DFT results

[r2SCAN] Ca2LaTaO6 in R-3: distance between the nearest tantalum and oxygen atoms = 2.00 angstrom, distance between the nearest calcium and oxygen atoms = 2.32 angstrom, distance between the nearest lanthanum and oxygen atoms = 2.41 angstrom
[r2SCAN] Ti4W2C3P3 in C2/c: distance between the nearest tungsten and carbon atoms = 2.11 angstrom, distance between the nearest titanium and carbon atoms = 2.14 angstrom, distance between the nearest titanium and phosphorus atoms = 2.48 angstrom
[r2SCAN] FeCo2PtN in P4/mmm: distance between the nearest cobalt and nitrogen atoms = 1.88 angstrom, distance between the nearest iron and nitrogen atoms = 1.95 angstrom, distance between the nearest iron and platinum atoms = 2.66 angstrom
[r2SCAN+rVV10] C16H17NO5 in P-1: distance between the nearest hydrogen and nitrogen atoms = 1.02 angstrom, distance between the nearest carbon and hydrogen atoms = 1.08 angstrom, distance between the nearest hydrogen and oxygen atoms = 1.12 angstrom, distance between the nearest carbon and oxygen atoms = 1.24 angstrom, C–C nearest-neighbor distance = 1.38 angstrom